DFT results

formula  symmetry  functional  result
CuNi2Hf  I4/mmm, No. 139  r2SCAN  hyperbolic spectral bandwidth Δ(ħω) 0.00 eV; mean imaginary part of the interband dielectric function from 800 to 2500 nm 19
ScV5Si5  C2/m  r2SCAN  volume dependence of the magnetic moment, ∂ln m/∂ln V 14.5; bulk modulus (K) 150 GPa
Sn4Zn3CaO12  Im-3, No. 204  HSE06  calculated minimum direct band gap 3.16 eV; calculated electronic band gap E_g with SOC included 3.14 eV; calculated smallest same-k valence-to-conduction gap with SOC 3.16 eV
AuCu2Sr2  C2/m, No. 12  r2SCAN  absorption cross section per unit volume of a small sphere in water from 400 to 700 nm 31 μm²/μm³; absorption cross section per unit volume of a small sphere in water from 700 to 1350 nm 7.7 μm²/μm³
Rh7Y3P2  Cmmm, No. 65  r2SCAN  yttrium 4d density of states at the Fermi energy per eV per yttrium atom 0.29; rhodium 4d density of states at the Fermi energy per eV per rhodium atom 0.55; phosphorus 3p density of states at the Fermi energy per eV per phosphorus atom 0.23
Y13Gd3O24  C2, No. 5  r2SCAN  n-type DOS effective mass 0.54 m_e; effective DOS N_c (T = 300 K) 9.8e+18 per cm³; ΔE to next CB (same spin) 0.35 eV; energy of the opposite-spin conduction band minimum above the CBM 0.01 eV; effective hole mass 6.8 m_e; hole DOS effective mass 6.0 m_e
Rb2Tl2SnBr6  C2/m  r²SCAN+rVV10  electron mass parallel to the b-axis 0.38 m_e; m_e* at 13° from the ab-plane normal 0.39 m_e; electron effective mass along a direction 13° from [100] 1.6 m_e
La4Bi3As  Cmmm  r²SCAN+rVV10  imaginary dielectric function ε_2 (interband only) at 0.5 eV 6.1; imaginary dielectric function ε_2 (interband only) at 0.75 eV 12; imaginary dielectric function ε_2 (interband only) at 1 eV 12; imaginary dielectric function ε_2 (interband only) at 1.25 eV 12; imaginary dielectric function ε_2 (interband only) at 1.5 eV 12; imaginary dielectric function ε_2 (interband only) at 2 eV 8.2